Calculated properties

PBEsol gives CoAgCu2 (C2/m) (+2% biaxial strain in the (001) plane) an electronic DOS in a window of about ±0.2 eV centered on the Fermi energy of 0.960 states/eV per atom, an average Fermi velocity of 2.698 10⁵ m/s, a degree of spin polarisation around EF of -65.55 % and a largest local magnetic moment (spin contribution) of 1.598 Bohr magnetons.
r2SCAN gives L21 LuAu2In (-1.5% biaxial strain parallel to (001)) an electronic DOS in a window of about ±0.2 eV centered on the Fermi energy of 0.375 states/eV per atom, an average Fermi velocity of 9.271 10⁵ m/s, a strain energy per atom of 1.279 meV per atom and an average in-plane stress (σxx + σyy)/2 (tensile > 0) of -0.745 GPa.
LDA predicts that NbCo2 (Fd-3m) has an electronic DOS in a window of about ±0.2 eV centered on the Fermi energy of 1.556 states/eV per atom.
r²SCAN+rVV10 predicts that NbAlB4 (#47) (+1.2% biaxial strain parallel to (100)) has an electronic DOS in a window of about ±0.2 eV centered on the Fermi energy of 0.208 states/eV per atom.